DFT results

We ran rev-vdW-DF2//r2SCAN+rVV10 on the reaction Al(Me2amd)2* + F* + H(Me2amd)(g) → Al(Me2amd)3* + HF(g) (Me2amd = N,N'-dimethylacetamidinate) at a top Al atom (originally bonded to 5 F) on amorphous AlF3 (1.39 nm² cell) (remark: not checked against measurements; a state may be metastable; one site of one small amorphous model) and found that its ligand uptake energy (negative = exothermic) is 1.30 eV.

We ran RPBE//r2SCAN+rVV10 on the reaction Zr(CH3)2* + F* + Al(CH3)3(g) → Zr(CH3)3* + AlF(CH3)2(g) at a top Zr atom (originally bonded to 6 F) on β-ZrF4(-111) surface (cell area 1.80 nm²) (remark: not checked against measurements) and found that its ligand uptake energy (negative = exothermic) is 0.81 eV.

When the reaction Al(acac)* + F* + Sn(acac)2(g) → Al(acac)2* + SnF(acac)(g) at a top Al atom (originally bonded to 3 O and 3 F) on fluorinated α-Al2O3 (0001) surface with an F coverage of 15.3 nm⁻² (cell area 1.37 nm²) is calculated with r2SCAN+rVV10 (remark: not checked against measurements; a state may be metastable), the ligand uptake energy (negative = exothermic) is -0.17 eV.

We ran rev-vdW-DF2//r2SCAN+rVV10 on the reaction Zn(acac)* + F* + Sn(acac)2(g) → Zn(acac)2* + SnF(acac)(g) at a top Zn atom (originally bonded to 4 F and 1 O) on fluorinated wurtzite ZnO(10-10), with 11.9 F per nm² (1.34 nm² cell) (remark: not checked against measurements; crowded by its periodic images; the surface is metastable, as it has a lower form) and found that its ligand uptake energy (negative = exothermic) is -0.51 eV.

We ran RPBE//r2SCAN+rVV10 on the reaction Hf(NMe2)2* + F* + HNMe2(g) → Hf(NMe2)3* + HF(g) at a top Hf atom (originally bonded to 5 F and 1 O) on amorphous HfO2 with 6.7 F per nm² (1.19 nm² cell) (remark: not checked against measurements; one patch of a glass that a learned potential made; the surface is metastable, as it has a lower form) and found that its ligand uptake energy (negative = exothermic) is 1.76 eV.

We ran HSE06-D3(BJ)//r2SCAN+rVV10 on the reaction Zr(OCH3)* + F* + CH3OH(g) → Zr(OCH3)2* + HF(g) at a top Zr atom (originally bonded to already come out onto the surface, 6.4 Å from its site, and has 6 F) on fluorinated monoclinic ZrO2(-111) surface at a F coverage of 18.0 nm⁻² (rebuilt surface, 1.33 nm² simulation cell) (remark: not checked against measurements; includes a rearrangement of the surface; the surface has many rebuilt forms, and lower ones may exist; the surface is metastable, as it has a lower form) and found that its ligand uptake energy (negative = exothermic) is -0.05 eV.

When the reaction Li* + NH3(g) → Li(NH3)* at a top Li atom (originally bonded to 5 F) on (100) LiF surface (cell area 1.18 nm²) is calculated with r2SCAN+rVV10 (remark: not checked against measurements), the ligand uptake energy (negative = exothermic) is -0.39 eV.

We ran HSE06-D3(BJ)//r2SCAN+rVV10 on the reaction Ni* + Cl* + HCOOH(g) → Ni(HCOO)* + HCl(g) at a top Ni atom (originally bonded to 5 Cl) on NiCl2(10-14) (1.44 nm² cell) (remark: not checked against measurements) and found that its ligand uptake energy (negative = exothermic) is 0.52 eV.

When the reaction Zr(hfac)3* + F* + Hhfac(g) → Zr(hfac)4* + HF(g) at a top Zr atom (originally bonded to 6 F) on β-ZrF4(100) (1.54 nm² cell) is calculated with r2SCAN+rVV10 (remark: not checked against measurements; a state may be metastable; crowded by its periodic images), the ligand uptake energy (negative = exothermic) is 1.15 eV.

When the reaction Sc* + F* + HCl(g) → ScCl* + HF(g) at a top Sc atom (originally bonded to 5 F) on fivefold site of ScF3(100) (cell area 1.62 nm²) is calculated with ωB97M-V//r2SCAN+rVV10 (remark: not checked against measurements), the ligand uptake energy (negative = exothermic) is -0.02 eV.

When the reaction Zn* + F* + CH4(g) → Zn(CH3)* + HF(g) at the added Zn atom (originally bonded to 5 F) on ZnF2(110) with a single extra ZnF2 formula unit (cell area 1.65 nm²) is calculated with RPBE//r2SCAN+rVV10 (remark: not checked against measurements), the ligand uptake energy (negative = exothermic) is 0.55 eV.

We ran r2SCAN+rVV10 on the reaction Mg(NH3)* + NH3(g) → Mg(NH3)2* at a top Mg atom (originally bonded to 5 Cl) on MgCl2(10-14) (1.56 nm² cell) (remark: not checked against measurements; a state may be metastable) and found that its ligand uptake energy (negative = exothermic) is -0.74 eV.

We ran rev-vdW-DF2//r2SCAN+rVV10 on the reaction HfCl3* + F* + SiCl4(g) → HfCl4* + SiFCl3(g) at a top Hf atom (originally bonded to 6 F) on amorphous HfF4 model (cell area 1.39 nm²) (remark: not checked against measurements; a state may be metastable; one site of one small amorphous model) and found that its ligand uptake energy (negative = exothermic) is 0.25 eV.

When the reaction Ga* + F* + HNMe2(g) → Ga(NMe2)* + HF(g) at a top Ga atom (originally bonded to 3 F and 2 O) on fluorinated β-phase Ga2O3(010) with 11.6 F per square nanometre (cell area 1.37 nm²) is calculated with RPBE//r2SCAN+rVV10 (remark: not checked against measurements; the surface is metastable, as it has a lower form), the ligand uptake energy (negative = exothermic) is 0.02 eV.

When the reaction Si* + F* + HCOOH(g) → Si(HCOO)* + HF(g) at a top Si atom (originally bonded to 3 O and 1 F) on alpha-cristobalite SiO2 (101) surface bearing 4.9 F per square nanometre (cell area 1.63 nm²) is calculated with rev-vdW-DF2//r2SCAN+rVV10 (remark: not checked against measurements), the ligand uptake energy (negative = exothermic) is 0.55 eV.